First-principles data

r2SCAN meta-GGA run on Pd₂GaSb (#31) finished: solar absorptance of a flat surface = 33 %, negative of the ratio of the real to the imaginary part of the permittivity at 633 nm = 0.60, optical reflectance for 633 nm light = 68 %, visible light transmission (VLT) at 10 nm film thickness = 23 %, difference in %R between polarizations (λ = 633 nm) = 11 points, ⟨ε_2^inter⟩ (λ = 800–2500 nm) = 52.6
r2SCAN meta-GGA run on Mg₂CuZn₃ (#194) finished: solar absorptance of a flat surface = 24 %, negative of the ratio of the real to the imaginary part of the permittivity at 300 nm = 1.51, optical reflectance for 300 nm light = 71 %, visible light transmission (VLT) at 10 nm film thickness = 16 %, difference in %R between polarizations (λ = 300 nm) = 0 points
r2SCAN meta-GGA run on Li₄Au₂InGe (#115) finished: solar absorptance of a flat surface = 28 %, negative of the ratio of the real to the imaginary part of the permittivity at 633 nm = 2.44, optical reflectance for 633 nm light = 81 %, visible light transmission (VLT) at 10 nm film thickness = 62 %, difference in %R between polarizations (λ = 633 nm) = 4 points, ratio of the two largest principal plasma energies (smaller/larger) = 1
r2SCAN meta-GGA run on Pt2Ga3 (P-3m1) finished: solar absorptance of a flat surface = 44 %, negative of the ratio of the real to the imaginary part of the permittivity at 633 nm = 0.00, optical reflectance for 633 nm light = 47 %, visible light transmission (VLT) at 10 nm film thickness = 22 %, difference in %R between polarizations (λ = 633 nm) = 5 points, ⟨ε_2^inter⟩ (λ = 800–2500 nm) = 19.6
r2SCAN meta-GGA run on CsCl-type AuCd finished: solar absorptance of a flat surface = 16 %, negative of the ratio of the real to the imaginary part of the permittivity at 555 nm = 1.03, optical reflectance for 555 nm light = 76 %, visible light transmission (VLT) at 10 nm film thickness = 20 %, difference in %R between polarizations (λ = 555 nm) = 0 points
r2SCAN meta-GGA run on Li₂MgGa₃ (#141) finished: solar absorptance of a flat surface = 28 %, negative of the ratio of the real to the imaginary part of the permittivity at 300 nm = 1.78, optical reflectance for 300 nm light = 77 %, visible light transmission (VLT) at 10 nm film thickness = 14 %, difference in %R between polarizations (λ = 300 nm) = 11 points
r2SCAN meta-GGA run on LiMg (Fd-3m) finished: solar absorptance of a flat surface = 21 %, negative of the ratio of the real to the imaginary part of the permittivity at 633 nm = 0.79, optical reflectance for 633 nm light = 73 %, visible light transmission (VLT) at 10 nm film thickness = 25 %, difference in %R between polarizations (λ = 633 nm) = 0 points, ratio of the two largest principal plasma energies (smaller/larger) = 1
r2SCAN+rVV10 run on Li₃HgSe (#129) finished: solar absorptance of a flat surface = 59 %, negative of the ratio of the real to the imaginary part of the permittivity at 633 nm = 0.06, optical reflectance for 633 nm light = 45 %
r2SCAN meta-GGA run on Mg₄HfAl₃B₄ (#156) finished: solar absorptance of a flat surface = 18 %, negative of the ratio of the real to the imaginary part of the permittivity at 532 nm = 1.72, optical reflectance for 532 nm light = 82 %, visible light transmission (VLT) at 10 nm film thickness = 19 %
r2SCAN meta-GGA run on monoclinic MoO2 (P21/c) finished: solar absorptance of a flat surface = 58 %, visible light transmission (VLT) at 200 nm film thickness = 2 %
r2SCAN meta-GGA run on zinc-blende indium antimonide (#216), wavelength: 270, thickness: 10 finished: solar absorptance of a flat surface = 59 %, visible light transmission (VLT) at 10 nm film thickness = 31 %, bandwidth of hyperbolic dispersion = 0.00 eV, difference in %R between polarizations (λ = 270 nm) = 0 points
r2SCAN+rVV10 run on Ba2CaHg2 (P4/mbm) finished: solar absorptance of a flat surface = 38 %, negative of the ratio of the real to the imaginary part of the permittivity at 555 nm = 1.03, optical reflectance for 555 nm light = 62 %, visible light transmission (VLT) at 10 nm film thickness = 52 %, difference in %R between polarizations (λ = 555 nm) = 11 points, ratio of the two largest principal plasma energies (smaller/larger) = 0.90
r2SCAN meta-GGA run on Mg₂HgAl (#123) finished: solar absorptance of a flat surface = 15 %, negative of the ratio of the real to the imaginary part of the permittivity at 350 nm = 2.89, optical reflectance for 350 nm light = 84 %, visible light transmission (VLT) at 10 nm film thickness = 21 %, difference in %R between polarizations (λ = 350 nm) = 0 points, ratio of the two largest principal plasma energies (smaller/larger) = 0.97
r2SCAN meta-GGA run on Y₂PtZn (#225) finished: solar absorptance of a flat surface = 40 %, negative of the ratio of the real to the imaginary part of the permittivity at 633 nm = 0.52, optical reflectance for 633 nm light = 51 %, visible light transmission (VLT) at 10 nm film thickness = 55 %
r2SCAN+rVV10 run on CaNiSi (#62) finished: solar absorptance of a flat surface = 45 %, negative of the ratio of the real to the imaginary part of the permittivity at 633 nm = 0.06, optical reflectance for 633 nm light = 41 %, visible light transmission (VLT) at 10 nm film thickness = 42 %, difference in %R between polarizations (λ = 633 nm) = 11 points
r2SCAN meta-GGA run on BaCdIn₂Pb (#107) finished: solar absorptance of a flat surface = 37 %, negative of the ratio of the real to the imaginary part of the permittivity at 532 nm = 0.37, optical reflectance for 532 nm light = 63 %, visible light transmission (VLT) at 10 nm film thickness = 17 %, difference in %R between polarizations (λ = 532 nm) = 4 points